Computed values

| compound | space group | expt. | functional | remark | ΔE_f [eV atom⁻¹] |
|---|---|---|---|---|---|
| LaSeO3Cl | P21/m | - | SevenNet-l3i5+D3(BJ) (machine-learned potential) | - | -2.07 |
| MoPt2Ni | P4/mmm | - | r2SCAN | - | -0.22 |
| InGaAlP3 | Cc | - | r2SCAN | - | -0.54 |
| Y3SbTe2 | P-3m1 | - | PET-OMat-S (machine-learned potential) | - | -1.30 |
| Hf2Si2SeS | P4mm | - | r2SCAN | - | -1.17 |
| AgCuIn2Se4 | I-42m | - | PBEsol+D3 | doubtful: it includes the strain energy of another functional's geometry | -0.38 |
| TiV2Ir | F-43m | - | vdW-DF-cx | - | -0.50 |
| Cs2BiOF5 | I4mm | - | PBEsol | - | -2.19 |
| Mg5O2Te3 | I-4m2 | - | PBEsol | - | -1.35 |
| Rb2InBiI6 | R3 | - | PBEsol | - | -1.05 |
| Zr4N3O | Cmmm | - | HSE06 | - | -2.01 |
| BiAlO3 | Cm | - | MACE-MPA-0 (machine-learned potential) | - | -2.25 |
| BaSr2Zn3O6 | C2 | - | PBEsol | - | -2.12 |
| ordered In0.75Ga0.25S | Pm | - | PET-OMAD-S (machine-learned potential) | - | -0.54 |
| AgAlSSe | I2_12_12_1 | - | HSE06 | - | -0.83 |
| Ti3RuCu4 | P4/mmm | - | AM05 | doubtful: it includes the strain energy of another functional's geometry | -0.25 |
| Cd5SSe4 | R3m | - | LDA | - | -0.55 |
| Cs2ZnCl3F2 | Amm2 | - | MS-B86bl | - | -1.62 |
| K3Na6As2P | Immm | - | r2SCAN | - | -0.48 |
| InTe | P-6m2 | InTe (I4/mcm): formation enthalpy -17.2 kcal/mol, or -0.373 eV/atom (298 K) | PBEsol+D3 | doubtful: it includes the strain energy of another functional's geometry | -0.28 |
| Na2MoOBr5 | I4mm | - | PBEsol | not the ground state | -1.23 |
| In5N4Sb | R3m | - | MACE-MPA-0 (machine-learned potential) | - | 0.11 |
| CuAgGeSeTe2 | P2_1 | - | r2SCAN | - | -0.13 |
| Sr2CdO2Br2 | C2/m | - | LDA | - | -2.36 |
| ordered CsCo2Se1.5S0.5 | Amm2 | - | HSE06 | doubtful | -0.86 |
| HgBe4S2Te3 | R3m | - | PBEsol | - | -0.40 |
| TiNb2CN2 | Cm | - | HSE06 | - | -0.98 |
| K2ScBO4 | I-4 | - | r2SCAN | - | -2.61 |
| NbAlCo4 | F-43m | - | LDA | doubtful: it includes the strain energy of another functional's geometry | -0.32 |
| HgSnSe | Cmme | - | SCAN+rVV10 | - | -0.24 |
| ZrTiSi | P-62m | - | LDA | doubtful: it includes the strain energy of another functional's geometry | -0.84 |
| K2SnNbO6 | Fm-3m | - | LDA | - | -2.32 |